DFT results

r2SCAN gives the C interstitial in Ni8GeSi7 (P-1, triclinic) a binding energy for single-C insertion of -3.07 eV, a relaxation volume of one C interstitial of 9.3 Å3 and a net cell magnetic moment change ΔM for one added C atom of 0.00 μB.